First-principles data

Q: What does r2SCAN meta-GGA give for L12 VNi3 [Pm-3m]?
A: The magnetic moment per atom is 0.28 Bohr magnetons per atom.

Q: What does HSE06 hybrid DFT give for a neutral Ga monovacancy (V_Ga) (site 1 of 3) in Ga₃AlP₂As₂ [Pm, no. 6] (32-atom cell)?
A: The calculated largest gap near E_F is 1.304 eV, the calculated ε(lowest unoccupied) − ε(highest occupied) is 0.000 eV and the maximum spin magnetic moment on a single atom is 0.234 μB.

Q: What does HSE06 hybrid DFT give for a (1 0 0)-oriented Au₆AgIn₂ surface [P4₂/mnm, no. 136] (8.9 Å film)?
A: The N(E) within ~0.2 eV of E_F is 0.267 states/eV per atom.

Task: estimate the HSE06 hybrid DFT result for the (10-10) surface of PdAu3Cu2In3 [P-62m] (13.2 Å film) (remark: doubtful: it includes the strain energy of another functional's geometry).
Answer: surface energy 1.02 J m-2

Task: estimate the r2SCAN meta-GGA result for a neutral Se interstitial in Ca4MgSe5 [R-3m] (40-atom cell).
Answer: calculated largest gap near E_F 1.577 eV and calculated ε(lowest unoccupied) − ε(highest occupied) 1.577 eV

Task: estimate the rVV10 result for an ultrathin sheet of ZrSnTe₄ [P2/m, no. 10] (1 layer).
Answer: workfunction 5.39 eV

Task: estimate the AM05 result for O-site N (N_O) (next to 2 Ta) in Ba₂FeTaO₆ [P4/mmm, no. 123] (1 in 24) (remark: not the ground state; doubtful).
Answer: total spin moment m_s of the cell 15.89 μB

Task: estimate the HSE06 hybrid DFT result for the (010) surface of CdGeN2 [Pna21] (13.7 Å film).
Answer: calculated direct band gap 2.245 eV

Q: What does HSE06 hybrid DFT give for Nb-site Hf (Hf_Nb) in Zr₄NbC₅ [I4/mmm, no. 139] (1 in 5)?
A: The N(E) within ~0.4 eV of E_F is 0.152 states/eV per atom.

Q: What does HSE06 hybrid DFT give for a neutral Pt monovacancy (V_Pt) in PtGe₂ [P-1, no. 2] (36-atom cell)?
A: The N(E) within ~0.4 eV of E_F is 0.340 states/eV per atom.

Task: estimate the vdW-DF2 result for neutral H at an interstitial site (Hᵢ) in WCo₃Ni₄ [I4/mmm, no. 139] (32-atom cell).
Answer: N(E) within ~0.4 eV of E_F 1.061 states/eV per atom, spin polarisation in the vicinity of the Fermi level -36.97 %, total spin moment m_s of the cell 18.05 μB and maximum spin magnetic moment on a single atom 1.725 μB

Task: estimate the r2SCAN meta-GGA result for Sc-site Hf (Hf_Sc) (site 1 of 3) in Sc₃MnS₆ [R3, no. 146] (1 in 9).
Answer: spin polarisation in the vicinity of the Fermi level 98.40 %, total spin moment m_s of the cell 13 μB and maximum spin magnetic moment on a single atom 4.303 μB

Q: What does r2SCAN meta-GGA give for a neutral Sc-on-Al antisite defect (Sc_Al) (site 1 of 2) in Sc₄AgAl₃ [Pmmm, no. 47] (32-atom cell)?
A: The mean radial displacement of the defect's first coordination shell (positive outward) is 0.087 Å and the displacement d_max of the most displaced host atom is 0.163 Å.

Task: estimate the PET-OMat-S (machine-learned potential) result for a neutral Fe-on-Ga antisite defect (Fe_Ga) in Fe₆IrGa [R-3m, no. 166] (32-atom cell, from the pure elements).
Answer: formation energy 0.29 eV

Task: estimate the HSE06 hybrid DFT result for Mg-site Na (Na_Mg) in chalcopyrite MgGeP₂ (1 in 8).
Answer: calculated largest gap near E_F 1.647 eV, calculated ε(lowest unoccupied) − ε(highest occupied) 0.000 eV, total spin moment m_s of the cell 1 μB and maximum spin magnetic moment on a single atom 0.109 μB
In the lab, undoped MgGeP2 (sphalerite, F-43m) shows a band gap of 2.0 eV.

Task: estimate the r2SCAN+D3(BJ) result for HfSnSe₂Te₂ [P-3m1, no. 164].
Answer: N(E) within ~0.4 eV of E_F 0.142 states/eV per atom

Task: estimate the DFT (PBEsol) result for TiSiC₂ [R3m, no. 160].
Answer: bulk modulus B_0 191 GPa

Q: What does r2SCAN meta-GGA give for a neutral N interstitial in Hf2MoGa5 [I4/mmm] (32-atom cell)?
A: The N(E) within ~0.4 eV of E_F is 0.435 states/eV per atom.

Task: estimate the HSE06 hybrid DFT result for a film, in (001) orientation, of ScIrAl₂ (about 14 Å thick (on the ordered crystal's own axes)).
Answer: workfunction 4.03 eV

Q: What does r2SCAN meta-GGA give for Al-site Li (Li_Al) (site 1 of 3) in MnAl₆ [Cmcm, no. 63] (1 in 24)?
A: The N(E) within ~0.4 eV of E_F is 0.384 states/eV per atom.

Task: estimate the MACE-MPA-0 (machine-learned potential) result for Cu₂ZnIn₂Se₂S₃ [Cm, no. 8].
Answer: enthalpy of formation -0.52 eV/atom

Q: What does TM give for a neutral Sc monovacancy (V_Sc) (4-fold site) in Sc₅Se₄ [I4/m, no. 87] (27-atom cell)?
A: The N(E) within ~0.4 eV of E_F is 0.810 states/eV per atom.

Task: estimate the HSE06 hybrid DFT result for the (110) surface of NiSe2 [I41/amd] (9.7 Å film) (remark: doubtful: it includes the strain energy of another functional's geometry).
Answer: surface energy 0.36 J m-2

Q: What does DFT-LDA give for a neutral I vacancy in Ca2NI [P63/mmc] (32-atom cell, from the pure elements) (remark: doubtful: it includes the strain energy of another functional's geometry)?
A: The formation energy is 3.96 eV.

Task: estimate the HISS result for Sc4RuRh2Sn [R-3m].
Answer: N(E) within ~0.4 eV of E_F 0.322 states/eV per atom

Q: What does r2SCAN meta-GGA give for a neutral Cd-on-Sn antisite (site 2 of 2) in CsKCdSn [Amm2] (32-atom cell, from the pure elements)?
A: The formation energy is 1.40 eV.

Q: What does DFT (PBEsol) give for a (3 1 1)-oriented Cu3Au-type MnPt₃ surface (7.0 Å film)?
A: The surface energy is 2.44 J m-2.

Q: What does r2SCAN+D3(BJ) give for a neutral I-on-Ca antisite defect (I_Ca) in CaCdI₄ [C2/m, no. 12] (36-atom cell)?
A: The mean radial displacement of the defect's first coordination shell (positive outward) is 0.206 Å and the displacement d_max of the most displaced host atom is 0.220 Å.

Q: What does PET-OMat-S (machine-learned potential) give for ordered Hf₀.₅Ti₀.₅N [C2/m, no. 12] (remark: without LO-TO splitting)?
A: The highest Γ-point phonon frequency is 598 cm-1.

Q: What does r2SCAN meta-GGA give for Co₅NiAg₂ [Cm, no. 8]?
A: The N(E) within ~0.4 eV of E_F is 0.881 states/eV per atom, the spin polarisation in the vicinity of the Fermi level is -69.64 % and the maximum spin magnetic moment on a single atom is 1.939 μB.

Q: What does MS-PBEl give for Sn₃Ge₂Si₇ [Cm, no. 8]?
A: The calculated band gap is 0.00 eV.

Task: estimate the HSE06 hybrid DFT result for a neutral Zr monovacancy (V_Zr) in Zr₂RuGa₃ [P6₃/mmc, no. 194] (36-atom cell, from the pure elements) (remark: doubtful: it includes the strain energy of another functional's geometry).
Answer: formation energy 2.11 eV